Calculated properties

With rev-vdW-DF2//r2SCAN+rVV10, we obtain for RuCp2 adsorbed on a free monolayer of WS2 (coverage 0.72 per nm², intact) (remark: not checked against measurements) an adsorption energy (negative if bound) of -0.43 eV. Calculations on MgCp2 adsorbed on Si(110), with one H on each top Si atom (coverage 0.80 per nm², intact) with RPBE-D3//r2SCAN+rVV10 (remark: not checked against measurements) yield an adsorption energy (negative if bound) of -0.33 eV. With r2SCAN+rVV10, we obtain for HF adsorbed on the clean GaAs(110) surface (coverage 0.74 per nm², intact) (remark: this method missed its lab check) an adsorption energy (negative if bound) of -0.57 eV. Calculations on SiMe2(NMe2)2 adsorbed on bare Cu(111) (coverage 1.14 per nm², intact) with vdW-DF2 (remark: the same calculation in r2SCAN+rVV10 missed its lab check) yield an adsorption energy (negative if bound) of -0.56 eV. Calculations on BH2F adsorbed on Mo(111) with RPBE//rev-vdW-DF2 (remark: the same calculation in rev-vdW-DF2 missed its lab check) yield an adsorption energy E_ads (negative = bound) of -1.31 eV and a formation energy taking BH3(g), HF(g) and H2(g) as reference states of -2.62 eV. Calculations on N2O on the hydroxylated (111) surface of cubic bixbyite Y2O3, 3.1 bridging OH nm⁻² (coverage 0.52 per nm², intact) with ωB97M-V//r2SCAN+rVV10 (remark: not checked against measurements) yield an adsorption energy (negative if bound) of -0.38 eV. With RPBE-D3//r2SCAN+rVV10, we obtain for MoO2Cl2 adsorbed on fluorinated monoclinic HfO2(001), with 7.6 bridging F per nm² (coverage 0.95 per nm², intact) (remark: not checked against measurements; partly dissociated, with a bond stretched by over 18%; one of several forms of this termination; the surface is metastable, as it has a lower form) an adsorption energy (negative if bound) of -1.51 eV. With rev-vdW-DF2, we obtain for Hacac adsorbed on Al-terminated θ-CuAl2(001) (Hacac: acetylacetone (enol)) (remark: this method missed its lab check) an adsorption energy E_ads (negative = bound) of -2.00 eV and a formation energy taking CH4(g), H2O(g) and H2(g) as reference states of 3.29 eV.